O_i in a-In-Ga-Zn-O (In:Ga:Zn = 2:1:2), at a site where it rests at charge 0 as a peroxide ion, with O bonded to Zn at 2.10 Å, In at 2.20 Å, In at 2.23 Å, and O bonded to In at 2.30 Å, In at 2.41 Å, In at 2.44 Å / r²SCAN (remark: a learned potential made the glass; not checked against measurements, and a related check on crystals missed; a single hole may be bound too weakly; one site in one model) / E$_{c}$ − ε(1−/0) 0.59 eV / E$_{c}$ − ε(2−/1−) 0.86 eV / ε(1−/0) − E$_{v}$ 0.68 eV / ε(2−/1−) − E$_{v}$ 0.42 eV
wurtzite AlN (P63mc), As on Al's site, net spin 1 μB at charge -1 and 0 μB at charge -2 / DD-r²SCAN (remark: one charge is never the lowest (negative U); such values missed their lab check) / free-to-bound emission linewidth at 0 K (hole capture in charge state -2) 0.53 eV